We ran PBEsol on Co₂Si₂U [Fmmm, no. 69] (biaxial ε_∥ = +2%, (001) plane) and found that its length of lattice vector a is 5.527 Å, its b-axis lattice constant is 5.532 Å, its c lattice constant is 9.247 Å, its crystal density is 9.681 g/cm³, its average nearest-neighbour interatomic distance is 2.409 Å and its shortest bond length from Si to its first coordination sphere is 2.260 Å.